DFT results

Q: What does r²SCAN+U give for MgZnNiMnTi$_4$O$_{12}$ (P1)?
A: The bulk modulus is 186 GPa.